1. Co2B (I4/mcm), at 8 GPa: optB88-vdW magnetic moment 0.6 Bohr magnetons per atom [measured: Co2B (I4/mcm) at ambient pressure: saturation moment per atom = 0.507 μB (printed per 3d atom)]
2. HfAuNiCu (Pmmm, orthorhombic): r2SCAN DOS within ~0.2 eV of E_F 0.951 states/eV per atom, Fermi-surface average of v_F 2.896 10⁵ m/s
3. NiCu2Al (P4/mmm, tetragonal): PET-OMat-S (machine-learned potential) ΔH_f -0.3 eV/atom
4. Sn7Ge4Si (P3m1, trigonal), under biaxial strain of +1.6% in the (0001) plane: PBEsol+D3(BJ) DOS within ~0.4 eV of E_F 0.131 states/eV per atom